Computed values

Task: estimate the HSE06 result for chlorine on the oxygen site in BaF2O5TeW in P21/c (4e (0.27, 0.74, 0.77)).
Answer: (+/0) thermodynamic transition level above the valence band edge 2.83 eV and (+/0) thermodynamic transition level below the conduction band edge 1.70 eV